Q: What does PBE+D3(BJ) give for AlB3N4 (Imm2, orthorhombic) (at 0.5 gigapascals)?
A: The unit cell dimension a is 2.639 Å, the lattice constant b is 12.50 Å, the c is 4.705 Å, the density is 2.471 g/cc, the mean nearest-neighbour (NN) spacing is 1.499 Å and the shortest bond length from Al to its first coordination sphere is 1.660 Å.